Calculated properties

1. trigonal zirconium niobium tungsten nitride ZrNb2WN4 (P3m1): PET-OMAD-S (machine-learned potential) C44 169.4 GPa, Voigt-Reuss-Hill Poisson ratio ν_VRH 0.277, longitudinal sound velocity v_l (polycrystalline) 6.977 km/s, transverse wave speed c_T in a polycrystalline solid 3.874 km/s, Debye temperature from elastic constants 584.7 K
2. tetragonal WPd8 intermetallic (I4/mmm): EAM (force field) C44 60.54 GPa, Voigt-Reuss-Hill Poisson ratio ν_VRH 0.391, longitudinal sound velocity v_l (polycrystalline) 4.171 km/s, transverse wave speed c_T in a polycrystalline solid 1.762 km/s, Debye temperature from elastic constants 239.5 K
3. tetragonal Sc3RhNi2 intermetallic (P4/mmm): PET-OMat-S (machine-learned potential) C44 48.68 GPa, Voigt-Reuss-Hill Poisson ratio ν_VRH 0.318, longitudinal sound velocity v_l (polycrystalline) 5.390 km/s, transverse wave speed c_T in a polycrystalline solid 2.783 km/s, Debye temperature from elastic constants 366.4 K
4. tetragonal Co3Ni intermetallic (I4/mmm): SevenNet-l3i5 (machine-learned potential) C44 137.5 GPa, Voigt-Reuss-Hill Poisson ratio ν_VRH 0.303, longitudinal sound velocity v_l (polycrystalline) 5.835 km/s, transverse wave speed c_T in a polycrystalline solid 3.102 km/s, Debye temperature from elastic constants 465.5 K
5. MnFe2Co (P-6m2): MEAM (force field) C44 42.20 GPa, Voigt-Reuss-Hill Poisson ratio ν_VRH 0.366, longitudinal sound velocity v_l (polycrystalline) 5.559 km/s, transverse wave speed c_T in a polycrystalline solid 2.553 km/s, Debye temperature from elastic constants 376.9 K
6. rhombohedral Ga7N3SbAs3 (R3): PET-OMAD-S (machine-learned potential) C44 42.50 GPa, highest Gamma-point phonon wavenumber of the calculated cell 533.5 cm-1, energy relative to the composition-weighted average of Ga7N3As4 and Ga7N3Sb4 in their R3 forms 12.17 meV/atom, Voigt-Reuss-Hill Poisson ratio ν_VRH 0.269, theoretical Vickers hardness (H_v, empirical model) 7.687 GPa, longitudinal sound velocity v_l (polycrystalline) 5.207 km/s
7. rhombohedral AlZn2SbO6 (R3): PBEsol C44 88.10 GPa, Voigt-Reuss-Hill Poisson ratio ν_VRH 0.295, longitudinal sound velocity v_l (polycrystalline) 7.333 km/s, transverse wave speed c_T in a polycrystalline solid 3.956 km/s, Debye temperature from elastic constants 607.6 K
8. rhombohedral potassium gold arsenide K3Au3As2 (R-3m): PET-OMat-S (machine-learned potential) C44 7.45 GPa, Voigt-Reuss-Hill Poisson ratio ν_VRH 0.377, longitudinal sound velocity v_l (polycrystalline) 2.080 km/s, transverse wave speed c_T in a polycrystalline solid 0.924 km/s, Debye temperature from elastic constants 100.8 K
9. tetragonal iron germanide Fe4Ge (I4/m): SevenNet-l3i5 (machine-learned potential) (remark: doubtful: it relaxed to a cell whose proportions differ from the given one's by over 8%) C44 92.75 GPa, Voigt-Reuss-Hill Poisson ratio ν_VRH 0.360, longitudinal sound velocity v_l (polycrystalline) 4.810 km/s, transverse wave speed c_T in a polycrystalline solid 2.247 km/s, Debye temperature from elastic constants 328.0 K
10. rhombohedral CoCu2Al4 intermetallic (R-3m): SevenNet-0 (machine-learned potential) C44 43.12 GPa, Voigt-Reuss-Hill Poisson ratio ν_VRH 0.360, longitudinal sound velocity v_l (polycrystalline) 5.789 km/s, transverse wave speed c_T in a polycrystalline solid 2.710 km/s, Debye temperature from elastic constants 378.9 K
11. tetragonal sodium silver indium telluride NaAgIn2Te4 (I-42m): PET-OMat-S+D3(BJ) (machine-learned potential) C44 7.52 GPa, Voigt-Reuss-Hill Poisson ratio ν_VRH 0.392, longitudinal sound velocity v_l (polycrystalline) 2.881 km/s, transverse wave speed c_T in a polycrystalline solid 1.217 km/s, Debye temperature from elastic constants 124.9 K
12. rhombohedral ordered Rb0.8K0.2H (R-3m): SevenNet-0 (machine-learned potential) C44 7.39 GPa, Voigt-Reuss-Hill Poisson ratio ν_VRH 0.299, longitudinal sound velocity v_l (polycrystalline) 3.176 km/s, transverse wave speed c_T in a polycrystalline solid 1.701 km/s, Debye temperature from elastic constants 188.2 K
13. tetragonal MgGa6Al intermetallic (P4/mmm): PET-MAD-S 1.6 (machine-learned potential) C44 9.24 GPa, Voigt-Reuss-Hill Poisson ratio ν_VRH 0.417
14. hexagonal zirconium palladium telluride Zr6PdTe2 (P-62m): PET-MAD-S 1.6 (machine-learned potential) C44 57.42 GPa, Voigt-Reuss-Hill Poisson ratio ν_VRH 0.301, longitudinal sound velocity v_l (polycrystalline) 4.979 km/s, transverse wave speed c_T in a polycrystalline solid 2.655 km/s, Debye temperature from elastic constants 315.8 K
15. tetragonal Sc5RhPd4 intermetallic (P4/mmm): SevenNet-0 (machine-learned potential) C44 21.03 GPa, Voigt-Reuss-Hill Poisson ratio ν_VRH 0.459
16. Mg4AgIn5 (P4/mmm): PET-MAD-S 1.6 (machine-learned potential) C44 9.89 GPa, Voigt-Reuss-Hill Poisson ratio ν_VRH 0.357, longitudinal sound velocity v_l (polycrystalline) 3.411 km/s, transverse wave speed c_T in a polycrystalline solid 1.610 km/s, Debye temperature from elastic constants 192.7 K
17. BaAg2BSe4 (I-42m): SevenNet-0 (machine-learned potential) C44 10.46 GPa, Voigt-Reuss-Hill Poisson ratio ν_VRH 0.373, longitudinal sound velocity v_l (polycrystalline) 3.104 km/s, transverse wave speed c_T in a polycrystalline solid 1.399 km/s, Debye temperature from elastic constants 160.5 K
18. tetragonal Zr4CoAg intermetallic (P4/mmm): PET-OMat-S (machine-learned potential) C44 39.44 GPa, Voigt-Reuss-Hill Poisson ratio ν_VRH 0.337, longitudinal sound velocity v_l (polycrystalline) 4.516 km/s, transverse wave speed c_T in a polycrystalline solid 2.240 km/s, Debye temperature from elastic constants 276.1 K
19. tetragonal MoCo3Ni4 intermetallic (I4/mmm): EAM (force field) C44 108.6 GPa, Voigt-Reuss-Hill Poisson ratio ν_VRH 0.361, longitudinal sound velocity v_l (polycrystalline) 4.983 km/s, transverse wave speed c_T in a polycrystalline solid 2.321 km/s, Debye temperature from elastic constants 345.0 K
20. tetragonal Cs2WOBrCl4 (I4mm): PET-MAD-S 1.6 (machine-learned potential) C44 7.91 GPa, highest Gamma-point phonon wavenumber of the calculated cell 989.5 cm-1, energy relative to the composition-weighted average of Cs2WOBr5 and Cs2WOCl5 in their I4mm forms 3.777 meV/atom, Voigt-Reuss-Hill Poisson ratio ν_VRH 0.233, longitudinal sound velocity v_l (polycrystalline) 2.222 km/s, transverse wave speed c_T in a polycrystalline solid 1.311 km/s
21. rhombohedral ordered InGaS1.5Se1.5 (R3): PET-MAD-S 1.6+D3(BJ) (machine-learned potential) C44 7.52 GPa, Voigt-Reuss-Hill Poisson ratio ν_VRH 0.408
22. La3Cu2Zn (P4/mmm): PET-OMAD-S (machine-learned potential) C44 20.60 GPa, Voigt-Reuss-Hill Poisson ratio ν_VRH 0.400, longitudinal sound velocity v_l (polycrystalline) 3.238 km/s, transverse wave speed c_T in a polycrystalline solid 1.324 km/s, Debye temperature from elastic constants 155.7 K
23. rhombohedral vanadium ruthenium germanide V2Ru3Ge2 (R3m): PET-OMAD-S (machine-learned potential) C44 76.80 GPa, Voigt-Reuss-Hill Poisson ratio ν_VRH 0.319, longitudinal sound velocity v_l (polycrystalline) 6.064 km/s, transverse wave speed c_T in a polycrystalline solid 3.125 km/s, Debye temperature from elastic constants 429.8 K
24. Ti2Nb2CN3 (P4mm): PET-OMat-S (machine-learned potential) C44 113.5 GPa, Voigt-Reuss-Hill Poisson ratio ν_VRH 0.276, longitudinal sound velocity v_l (polycrystalline) 8.405 km/s, transverse wave speed c_T in a polycrystalline solid 4.679 km/s, Debye temperature from elastic constants 708.1 K
25. rhombohedral NiAgCu3 intermetallic (R3m): EAM (force field) C44 26.41 GPa, Voigt-Reuss-Hill Poisson ratio ν_VRH 0.389, longitudinal sound velocity v_l (polycrystalline) 4.141 km/s, transverse wave speed c_T in a polycrystalline solid 1.767 km/s, Debye temperature from elastic constants 252.5 K
26. trigonal FeCoNi2 intermetallic (P-3m1): SevenNet-0 (machine-learned potential) C44 78.12 GPa, Voigt-Reuss-Hill Poisson ratio ν_VRH 0.326, longitudinal sound velocity v_l (polycrystalline) 5.685 km/s, transverse wave speed c_T in a polycrystalline solid 2.891 km/s, Debye temperature from elastic constants 436.7 K
27. RhCu2Al3 (P4/mmm): MACE-MPA-0 (machine-learned potential) C44 87.94 GPa, Voigt-Reuss-Hill Poisson ratio ν_VRH 0.337
28. trigonal thallium mercury gallium fluoride TlHgGaF6 (P312): SevenNet-l3i5 (machine-learned potential) C44 8.62 GPa, Voigt-Reuss-Hill Poisson ratio ν_VRH 0.363
29. KMnSbI6 (P312): MACE-MPA-0 (machine-learned potential) C44 3.62 GPa, Voigt-Reuss-Hill Poisson ratio ν_VRH 0.303, longitudinal sound velocity v_l (polycrystalline) 2.034 km/s, transverse wave speed c_T in a polycrystalline solid 1.081 km/s, Debye temperature from elastic constants 101.0 K
30. rhombohedral K5CuBi2 intermetallic (R-3m): PBEsol C44 0.90 GPa, highest Gamma-point phonon wavenumber of the calculated cell 220.2 cm-1, Voigt-Reuss-Hill Poisson ratio ν_VRH 0.369
31. tetragonal calcium platinum aluminum germanide CaPt2AlGe (P4/nmm): PET-OMat-S (machine-learned potential) C44 40.33 GPa, Voigt-Reuss-Hill Poisson ratio ν_VRH 0.377
32. rhombohedral ordered In0.6Al0.4P0.2Sb0.8 (R3m): PET-MAD-S 1.6 (machine-learned potential) C44 20.16 GPa, Voigt-Reuss-Hill Poisson ratio ν_VRH 0.293, theoretical Vickers hardness (H_v, empirical model) 3.530 GPa, longitudinal sound velocity v_l (polycrystalline) 4.015 km/s, transverse wave speed c_T in a polycrystalline solid 2.173 km/s, Debye temperature from elastic constants 230.5 K